| Compound | Space group | System | Method | Calculated minimum vertical band gap [eV] |
|---|---|---|---|---|
| Pb6Se5Te (10-10) surface | P-3m1 | slab thickness = 7.5 Å | hybrid DFT (HSE06) | 1.531 |
| Ge2STe (010) surface | P2_1/m | slab thickness = 8.0 Å | DFT (r2SCAN) | 0.786 |